Computed values

Crystal	Case	Theory	Remark	ΔE‡ shift of the TS level by the inhibitor (inhibited − uninhibited, best site on each) [eV]
OH-terminated amorphous Al2O3 (7.2 OH nm⁻²)	reaction MoF6 → MoF5* + F* at a full inhibitor layer of bis(dimethylamino)dimethylsilane (bound by SiMe2(NMe2)2 + H* → SiC4H12N* + C2H7N; 1.8 per nm²), 1.11 nm² cell	optB88-vdW//r2SCAN+rVV10	not checked against measurements; from a constrained structure, not a true saddle; one patch of a glass that a learned potential made; other bonds change too; the slab has a lower form; the top may be a constrained point on the way into the layer	0.26